r²SCAN+rVV10 run on orthorhombic K2CuTaSe4 (#70) finished: average phonon frequency of the K atoms = 92 cm⁻¹, average phonon frequency of the Cu atoms = 131 cm⁻¹, average phonon frequency of the Ta atoms = 159 cm⁻¹, average phonon frequency of the Se atoms = 140 cm⁻¹
DFT (r2SCAN) run on tetragonal Sr3Ga2O6 (#139) finished: average phonon frequency of the Sr atoms = 147 cm⁻¹, average phonon frequency of the Ga atoms = 243 cm⁻¹, average phonon frequency of the O atoms = 378 cm⁻¹
DFT (r2SCAN) run on monoclinic Sr2DySbO6 (#14) finished: average phonon frequency of the Sr atoms = 130 cm⁻¹, average phonon frequency of the Dy atoms = 153 cm⁻¹, average phonon frequency of the Sb atoms = 250 cm⁻¹, average phonon frequency of the O atoms = 403 cm⁻¹
DFT (r2SCAN) run on monoclinic Li3Y(BO3)2 (#14) finished: average phonon frequency of the Li atoms = 434 cm⁻¹, average phonon frequency of the Y atoms = 190 cm⁻¹, average phonon frequency of the B atoms = 904 cm⁻¹, average phonon frequency of the O atoms = 488 cm⁻¹
r²SCAN+rVV10 run on Mo2SeS3 (P3m1) finished: average phonon frequency of the Mo atoms = 243 cm⁻¹, average phonon frequency of the Se atoms = 196 cm⁻¹, average phonon frequency of the S atoms = 317 cm⁻¹
DFT (r2SCAN) run on stannite-type copper magnesium tin selenide finished: arithmetic mean of the phonon frequencies = 150 cm⁻¹, Debye temp. (from avg. phonon frequency) = 287 K, widest phononic band gap = 33 cm⁻¹, vibrational energy at 0 K = 27.8 meV per atom, constant-volume specific heat capacity at 298 K = 0.323 J g⁻¹ K⁻¹
r²SCAN+U run on Ba3Fe2NbO9 (P-3m1) finished: average phonon frequency of the Ba atoms = 118 cm⁻¹, average phonon frequency of the Fe atoms = 231 cm⁻¹, average phonon frequency of the Nb atoms = 241 cm⁻¹, average phonon frequency of the O atoms = 351 cm⁻¹
DFT (r2SCAN) run on triclinic ordered Cs0.5Li0.5NH2SO3 (#2) finished: average phonon frequency of the Cs atoms = 56 cm⁻¹, average phonon frequency of the Li atoms = 401 cm⁻¹, average phonon frequency of the N atoms = 609 cm⁻¹, average phonon frequency of the H atoms = 1719 cm⁻¹, average phonon frequency of the S atoms = 662 cm⁻¹, average phonon frequency of the O atoms = 489 cm⁻¹
r²SCAN+rVV10 run on tetradymite-type Sb2Te2Se (#166) finished: arithmetic mean of the phonon frequencies = 95 cm⁻¹, Debye temp. (from avg. phonon frequency) = 183 K, widest phononic band gap = 0 cm⁻¹, vibrational energy at 0 K = 17.7 meV per atom, constant-volume specific heat capacity at 298 K = 0.212 J g⁻¹ K⁻¹
DFT (r2SCAN) run on Heusler Cu2ZrAl (Fm-3m) finished: average phonon frequency of the Cu atoms = 132 cm⁻¹, average phonon frequency of the Zr atoms = 173 cm⁻¹, average phonon frequency of the Al atoms = 260 cm⁻¹
DFT (r2SCAN) run on orthorhombic InSbS4 (#74) finished: arithmetic mean of the phonon frequencies = 203 cm⁻¹, Debye temp. (from avg. phonon frequency) = 390 K, widest phononic band gap = 11 cm⁻¹, vibrational energy at 0 K = 37.8 meV per atom, constant-volume specific heat capacity at 298 K = 0.374 J g⁻¹ K⁻¹
r²SCAN+rVV10 run on hexagonal molybdenum sulfide selenide (#187) finished: average phonon frequency of the Mo atoms = 239 cm⁻¹, average phonon frequency of the Se atoms = 195 cm⁻¹, average phonon frequency of the S atoms = 311 cm⁻¹
r²SCAN+rVV10 run on monoclinic BiAlSe (#11) finished: average phonon frequency of the Bi atoms = 77 cm⁻¹, average phonon frequency of the Al atoms = 276 cm⁻¹, average phonon frequency of the Se atoms = 139 cm⁻¹
DFT (r2SCAN) run on Sc4SiSe3 (I4/mmm) finished: average phonon frequency of the Sc atoms = 185 cm⁻¹, average phonon frequency of the Si atoms = 298 cm⁻¹, average phonon frequency of the Se atoms = 155 cm⁻¹
DFT (r2SCAN) run on orthorhombic Na2PtO3 (#70) finished: average phonon frequency of the Na atoms = 236 cm⁻¹, average phonon frequency of the Pt atoms = 192 cm⁻¹, average phonon frequency of the O atoms = 461 cm⁻¹
DFT (r2SCAN) run on La2AgP2O (C2/m) finished: average phonon frequency of the La atoms = 119 cm⁻¹, average phonon frequency of the Ag atoms = 105 cm⁻¹, average phonon frequency of the P atoms = 241 cm⁻¹, average phonon frequency of the O atoms = 327 cm⁻¹
DFT (r2SCAN) run on D022 vanadium trialuminide (#139) finished: average phonon frequency of the V atoms = 254 cm⁻¹, average phonon frequency of the Al atoms = 296 cm⁻¹
DFT (r2SCAN) run on monoclinic Cu2HgSnTeS3 (#8) finished: arithmetic mean of the phonon frequencies = 157 cm⁻¹, Debye temp. (from avg. phonon frequency) = 301 K, widest phononic band gap = 25 cm⁻¹, vibrational energy at 0 K = 29.1 meV per atom, constant-volume specific heat capacity at 298 K = 0.280 J g⁻¹ K⁻¹
DFT (r2SCAN) run on monoclinic yttrium niobate (#13) finished: average phonon frequency of the Y atoms = 186 cm⁻¹, average phonon frequency of the Nb atoms = 263 cm⁻¹, average phonon frequency of the O atoms = 443 cm⁻¹
r²SCAN+U run on CoTeO3 (Pnma) finished: average phonon frequency of the Co atoms = 185 cm⁻¹, average phonon frequency of the Te atoms = 185 cm⁻¹, average phonon frequency of the O atoms = 406 cm⁻¹
DFT (r2SCAN) run on tetragonal SrAg2P4O12 (#125) finished: average phonon frequency of the Ag atoms = 79 cm⁻¹, average phonon frequency of the Sr atoms = 134 cm⁻¹, average phonon frequency of the P atoms = 628 cm⁻¹, average phonon frequency of the O atoms = 516 cm⁻¹
DFT (r2SCAN) run on monoclinic aluminum niobate (#12) finished: average phonon frequency of the Al atoms = 395 cm⁻¹, average phonon frequency of the Nb atoms = 279 cm⁻¹, average phonon frequency of the O atoms = 477 cm⁻¹
DFT (r2SCAN) run on monoclinic ordered Mg0.5Cd0.5O (#8) finished: average phonon frequency of the Mg atoms = 350 cm⁻¹, average phonon frequency of the Cd atoms = 122 cm⁻¹, average phonon frequency of the O atoms = 422 cm⁻¹
DFT (r2SCAN) run on rhombohedral Zn3ScGaO6 (#160) finished: average phonon frequency of the Zn atoms = 187 cm⁻¹, average phonon frequency of the Sc atoms = 268 cm⁻¹, average phonon frequency of the Ga atoms = 251 cm⁻¹, average phonon frequency of the O atoms = 453 cm⁻¹
r²SCAN+rVV10 run on orthorhombic Ba5P9 (#43) finished: average phonon frequency of the Ba atoms = 81 cm⁻¹, average phonon frequency of the P atoms = 237 cm⁻¹
r²SCAN+rVV10 run on rhombohedral Bi8Se9 (#166) finished: average phonon frequency of the Bi atoms = 73 cm⁻¹, average phonon frequency of the Se atoms = 119 cm⁻¹
r²SCAN+U run on monoclinic BiCo2BP2O10 (#11) finished: average phonon frequency of the Bi atoms = 106 cm⁻¹, average phonon frequency of the Co atoms = 200 cm⁻¹, average phonon frequency of the B atoms = 813 cm⁻¹, average phonon frequency of the P atoms = 647 cm⁻¹, average phonon frequency of the O atoms = 525 cm⁻¹
DFT (r2SCAN) run on orthorhombic silver trifluoride (#62) finished: average phonon frequency of the Ag atoms = 207 cm⁻¹, average phonon frequency of the F atoms = 251 cm⁻¹
DFT (r2SCAN) run on clinocervantite (antimony tetroxide) finished: average phonon frequency of the Sb atoms = 198 cm⁻¹, average phonon frequency of the O atoms = 448 cm⁻¹
r²SCAN+rVV10 run on orthorhombic Ca5Sb2Te2 (#64) finished: average phonon frequency of the Ca atoms = 156 cm⁻¹, average phonon frequency of the Sb atoms = 108 cm⁻¹, average phonon frequency of the Te atoms = 81 cm⁻¹
DFT (r2SCAN) run on tetragonal ScZr3Sb2 (#107) finished: average phonon frequency of the Sc atoms = 185 cm⁻¹, average phonon frequency of the Zr atoms = 151 cm⁻¹, average phonon frequency of the Sb atoms = 137 cm⁻¹
DFT (r2SCAN) run on CrCoPt2 (P4/mmm) finished: average phonon frequency of the Cr atoms = 215 cm⁻¹, average phonon frequency of the Co atoms = 189 cm⁻¹, average phonon frequency of the Pt atoms = 123 cm⁻¹